* monoclinic Fe$_3$Si$_4$ [C2/m, #12]: r2SCAN+rVV10 V/N 13.0 Å³ per atom